Computed values

transition structure for formation of Rh(CH₂CHCH₂)₂Cl and Ti(CH₂CHCH₂)Cl₃ via gas-phase ligand exchange of Rh(CH₂CHCH₂)₃ with TiCl₄, singlet pathway, elementary step 2 of 2; ωB97X-D3(BJ); Ti-C distance (bond that the reaction forms): 2.03 Å; Ti-C Mayer bond order (bond that the reaction forms): 1.15
the product complex of the gas-phase ligand exchange TiCpCl3 + AlH3 → TiHCl3 + AlH2Cp, singlet; ωB97X-D3(BJ); Ti-C distance (bond that the reaction breaks): 3.10 Å; Ti-C Mayer bond order (bond that the reaction breaks): 0.06; Al-H distance (bond that the reaction breaks): 1.76 Å; Al-H Mayer bond order (bond that the reaction breaks): 0.39; Ti-H distance (bond that the reaction forms): 1.76 Å; Ti-H Mayer bond order (bond that the reaction forms): 0.56